## a-InGaZnO4, O atom (bonded to 1 In and 2 Ga; 2.65 Å from the defect) at interstitial H (charge -1; as H on metal; nearest metals Ga at 1.7 Å, Zn at 1.7 Å, Ga at 3.0 Å, In at 3.3 Å and Ga at 3.4 Å)
r²SCAN results
remark: such values missed their lab check; a learned potential made the glass; the structure isn't a minimum in HSE06; usually not the lowest form at this charge
NQCC C_Q for ¹⁷O: 3.60 MHz
electric-field-gradient (EFG) asymmetry η: 0.15

## non-crystalline In–Ga–Zn oxide with [In]:[Ga]:[Zn] = 1:1:2, O atom (bonded to 2 In and 2 Zn; 3.90 Å from the defect) at an O vacancy holding two H (charge +2; as one H on metal and a hydroxyl; the missing O was bonded to 3 In and 1 Zn; nearest metals Zn at 1.9 Å, In at 2.0 Å, In at 2.3 Å, In at 2.9 Å and Zn at 3.7 Å)
r²SCAN results
remark: not checked against measurements; a learned potential made the glass; without the cell's charged background, about 0.2 eV higher per unit of positive charge; with the core hole its sign may differ
initial-state oxygen 1s core-electron binding energy minus its mean value in the film without defects: 0.50 eV
initial-state chemical shift of the O 1s XPS binding energy from the same atom's defect-free value: 0.07 eV